DFT results

We ran DFT (PBEsol) on TiPdCuIn (F-43m) and found that its lowest optical phonon at the zone centre (negative if imaginary) is 115.4 cm⁻¹.
We ran rVV10 on ordered Zr0.5Ti0.5SeTe (P3m1) (under uniaxial strain of +1% in the [11-20] direction) (remark: without LO-TO splitting) and found that its highest zone-center phonon is 259 cm⁻¹.